Calculated properties

Formula & Case & Theory & Remark & O K-edge XAS onset shift vs. the same atom in the defect-free structure [eV] & O K-edge XANES centroid shift (same atom, with defect minus without) [eV] \\
\hline
low-density amorphous InGaZnO$_{4}$ (5.24 g/cm³) & O atom (neighbours Zn at 1.95 Å (which has 4 O), Zn at 1.96 Å (3 O), Zn at 2.05 Å (3 O), In at 2.13 Å (5 O); 3.35 Å from the defect) at an O vacancy (charge 0; the missing O was bonded to 1 In and 2 Zn; nearest metals Zn at 1.6 Å, In at 1.8 Å, Zn at 2.1 Å, Zn at 3.8 Å and In at 4.0 Å) & LAK with a full core hole on r2SCAN geometries & such values missed their lab check; a learned potential made the glass & -0.07 & 0.36 \\